Simulation summary

Crystal  Space group  Case  Method  Remark  Result
S/1H-WS2 (one S atom, pristine free-standing monolayer)  -  TS geometry for crossing the membrane  r2SCAN+rVV10  bonds of the sheet break open; the guest pulls one of the sheet's atoms from its place; changing places with one of the sheet's atoms may be far easier; changing places with one of the sheet's atoms is probably far easier  energy penalty for distortion of the host sheet 8.45 eV; total spin magnetic moment 0.00 μ_B
SbEt3 adsorbed on α-cristobalite SiO2(101) with 4.9 single silanols per nm²  -  coverage 0.61 × 10¹⁴ cm⁻², molecular state  HSE06-D3//r2SCAN+rVV10  the same calculation in r2SCAN+rVV10 missed its lab check  ΔE_ads (negative means binding) -0.81 eV
O at the Σ5 (210)[001] symmetric tilt grain boundary in bcc W  -  one solute atom per 0.90 nm²  r²SCAN  not checked against measurements  bulk-to-free-surface segregation energy of an interstitial solute in W, solute left as cleaved (negative ⇒ segregation favoured) -5.46 eV
unfunctionalized Cu2O(111)  -  ordered monolayer of the phosphonic acid C11H26NO3P (R-PO(OH)2 → RPO3H* + H*, R = 11-aminoundecyl, H* on a surface anion)  BEEF-vdW on rev-vdW-DF2 geometries  this kind of calculation missed its lab check; a non-stoichiometric surface may be more stable; at one density or more, not every molecule is bonded to the surface; at one density or more, protons moved, so the layer isn't quite the equation's product; at one density or more, includes a rearrangement of the surface  packing density with the lower energy per molecule (3.23 vs. 4.84) 3.23 molecules/nm²
monoclinic Hf0.5Zr0.5O2 of space group P21/c doped with Gd at a 6.25% cation-site fraction and F at a 3.12% anion-site fraction  -  zero external stress, random alloy modelled by one Hf15Zr15Gd2O62F2 SQS  PBEsol  not checked against measurements  tr(ε∞)/3 5.01
Al on Zr's site in a stack of monoclinic ZrO2(010) between TiN(001) electrodes with 5.5 more O per nm²  -  5.9 angstrom from the electrode's outer atomic plane at interface no. 1, inside monoclinic ZrO2, bonding partners 7 O, 9.2×10¹³ per square centimetre  HSE06  one site in one model; a hybrid's energy for a metal is a doubtful reference; not checked against measurements  E^f with the electron chemical potential at the electrode Fermi level, referred to elemental fcc Al and hcp Zr 2.35 eV
aqueous cleavage of the Si-Si bond of SiH2(OH)-SiH2PH2 (a cluster model of phosphorus-doped silicon) by OH⁻  -  extra explicit waters: 3, etchant: 1 M, mechanism: associative  PBE0-D3(BJ)/SMD//B3LYP-D4  this method missed its lab check  free energy of activation ΔG_act (25 °C, max. rise from reactants or any prior minimum) 57.7 kJ/mol; lg(k/s⁻¹) per bond from Eyring theory at 25 °C and c(etchant) = 1 mol/L 2.7
the aqueous equilibrium [Cu(H2O)6]²⁺ + C2H7NO ⇌ [Cu(C2H7NO)(H2O)4]²⁺ + 2 H2O  -  ligand, in any protonation state: ethanolamine  r2SCAN-D4/SMD//B3LYP-D4 with 12 explicit outer waters  the same calculation in ωB97M-V/SMD missed its lab check; the method's mean absolute error on like measurements is 1.9 log units  log10 of the stability constant at 25 °C 7.8
amorphous ZrO2  -  one Ne atom  transition-state theory on r2SCAN on r2SCAN+rVV10 geometries  not checked against measurements; a learned potential made the glass; uncertain by an order of magnitude or more; a real film may be far more permeable  decadic logarithm of the gas permeability coefficient in mol/(m s Pa), low-concentration limit, 25 °C, median of 5 model cells -67.3; decadic logarithm of the gas permeability coefficient in mol/(m s Pa), low-concentration limit, 200 °C, median of 5 model cells -47.5; decadic logarithm of the gas permeability coefficient in mol/(m s Pa), low-concentration limit, 400 °C, median of 5 model cells -37.5
an O vacancy holding one H in amorphous In-Zn oxide (In:Zn = 1:3)  -  -  HSE06 (relaxed in HSE06)  a learned potential made the glass; not checked against measurements; in r2SCAN it would probably ionise first at some sites  σ over sites of the lowest single-hop barrier for metal-bonded H to hydroxyl, charge +1 0.29 eV
(0001) surface of AlN with three fluorine atoms for every four outermost aluminum atoms  -  surface N atom (bonded to 4 Al; 2.5 Å below the surface's top heavy atom; one of 5 alike)  PBEsol ΔSCF on r2SCAN+rVV10 geometries  its lab check passed, but had no case like this; the slab has an unscreened polarization field; the slab's own field lowers the top's lines by roughly 0.55 eV against the substrate's  nitrogen 1s core-electron binding energy shift (ΔCEBE) from the same level in the substrate -0.42 eV
non-crystalline InGaZnO4  -  O atom (bonded to 1 In, 1 Ga and 2 Zn; 3.80 Å from the defect) at interstitial H (charge +1; as a hydroxyl; nearest metals Zn at 2.3 Å, In at 2.5 Å, Zn at 2.6 Å, Ga at 2.6 Å and Zn at 2.8 Å)  r²SCAN  not checked against measurements; a learned potential made the glass; without the cell's charged background, about 0.2 eV higher per unit of positive charge; with the core hole its sign may differ  initial-state oxygen 1s core-electron binding energy minus its mean value in the film without defects 0.03 eV; initial-state O 1s core-level binding energy shift relative to the same atom in the defect-free structure 0.01 eV
zinc-blende AlAs  F-43m  Sb on Al's site, neutral  PBEsol (partly with r2SCAN force constants) + T-matrix  not checked against measurements; from a small supercell, whose images affect the defect strongly  phonon-scattering resonance frequency f_res 1.3 THz
gaseous ZrCp(NMe2)3  -  name: (cyclopentadienyl)tris(dimethylamido)zirconium  ωB97X-D3(BJ)  -  zero-point vibrational energy 9.007 eV
Hf0.5Zr0.5O2 in the polar orthorhombic Pca2_1 structure with La replacing 3.12% and Al replacing 3.12% of the cations, charge-balanced by vacancies on 1.56% of the O sites  -  zero external stress, random alloy modelled by one Hf15Zr15LaAlO63 SQS  r2SCAN+rVV10  not checked against measurements  a-axis lattice parameter 5.250 Å; unit-cell parameter b 5.027 Å; lattice parameter c 5.081 Å
reaction Zn(Me-amd)* → Zn* + Me-amd* on Cu(111)  -  Me-amd: N,N'-dimethylacetamidinate  RPBE//rev-vdW-DF2  this method puts whole depositions too far uphill  reaction energy at infinite separation of the adsorbed species 0.25 eV
cubic indium(III) oxide  -  native O interstitial, total spin moment of 1 μB in the -1 charge state and 0 μB in the -2 charge state  r²SCAN  one charge is never the lowest (negative U); such energies were too low in their lab check  vertical excitation energy from the defect level to the CBM, initial charge state -2 1.00 eV
O3 on the bare GaAs(110) surface  -  coverage 0.74 per nm², reacted: split into O2 (on As and Ga) and O (on Ga), 1 O-O bond opened  r2SCAN+rVV10  this method missed its lab check; other products may be lower  reactive adsorption energy from the gas (negative if exothermic) -4.91 eV
gaseous IF5  -  name: iodine pentafluoride  ωB97M-V//ωB97X-D3(BJ)  -  F 2p character of the orbital vacated on vertical ionization 66 %; I 5s character of the orbital vacated on vertical ionization 16 %; I 5p character of the orbital vacated on vertical ionization 16 %; hole-orbital RMS radius (vertical ionisation) 1.8 Å
reaction 5 Al(CH3)3(g) + TiF4(g) → TiAl(s) + 4 Al(CH3)2F(g) + 7 CH3(g)  -  -  optB88-vdW//rev-vdW-DF2  this method missed its lab check, putting depositions too far uphill  electronic contribution to the reaction energy 11.58 eV; free energy change of the reaction at 200 °C, 1 bar of each gas 7.72 eV; free energy change of the reaction at 300 °C, 1 bar of each gas 7.04 eV; free energy change of the reaction at 400 °C, 1 bar of each gas 6.36 eV
PhSH adsorbed on bare TiN(100)  -  coverage 0.86 × 10¹⁴ cm⁻², molecular state  rev-vdW-DF2  -  shortest bond length between an S atom of the adsorbate and an Ti atom of the surface 2.71 Å
vapor-phase conversion of TaBr5 and AlCl3 into TaBr4Cl and AlBrCl2 by exchange of ligands  -  -  CCSD(T)//ωB97X-D3(BJ)  not checked against measurements  reaction enthalpy ΔHr (298 K) 0.3 kJ/mol
BAs (boron arsenide)  F-43m  90° Lomer dislocation, Burgers vector 1/2⟨110⟩, line along ⟨110⟩, glide plane (001), core structure: 5/7 ring, dipole array with cores 16 Å apart  r²SCAN  not checked against measurements; the crystal between the cell's cores is strongly sheared  shortest B–As bond at the As dislocation core 1.98 Å; d_max(B–As) at the As core 2.36 Å; homonuclear As-As bond length, As core 2.47 Å
bare Mo(110) surface  -  surface Mo atom (bonded to 10 Mo, and to 3 C of the adsorbate; 0.1 Å above the adsorbate-free surface's top heavy atom) beside intact adsorbed thiophene, 0.89 nm⁻² coverage  r2SCAN ΔSCF on r2SCAN+rVV10 geometries  its lab check passed, but had no case like this; at best metastable, as a reacted form is lower  molybdenum 3d5/2 electron binding energy below the Fermi level after calibration against a single experimental peak 227.81 eV; molybdenum 3d5/2 core-electron binding energy shift (ΔCEBE) from the same level in the substrate -0.08 eV; initial-state part of BE(Mo 3d5/2) − BE(substrate Mo 3d5/2) -0.02 eV; Mo 3d5/2 XPS shift due to final-state effects, measured from the substrate's own peak -0.06 eV